DFT results

cubic strontium polonide [Fm-3m] | r2SCAN | calculated energy gap 2.01 eV
rhombohedral ordered Mg₀.₆Hg₀.₄Te [R3m] | PET-MAD-S 1.6 (machine-learned potential) | atomic volume 34.5 Å^3/atom
rhombohedral tungsten ditelluride [R3m], (0001) in-plane biaxial strain of +3% | PBEsol on HSE06 bands+SOC (remark: doubtful) | 300 K electron mobility averaged over x, y and z 196.6 cm²/(V s) | μn (∥ strain plane, avg., 300 K) 294.8 cm²/(V s) | electron mobility perpendicular to the strained plane at 300 K 0.138 cm²/(V s) | directionally averaged hole mobility at 300 K 148.4 cm²/(V s) | μh (strain-plane average, 300 K) 198.6 cm²/(V s) | 300 K hole mobility in the direction normal to the strained plane 48.00 cm²/(V s)
orthorhombic In₂Al₂N₃As [Cmm2], at 3 GPa | PET-OMat-S (machine-learned potential) | atomic volume 15.5 Å^3/atom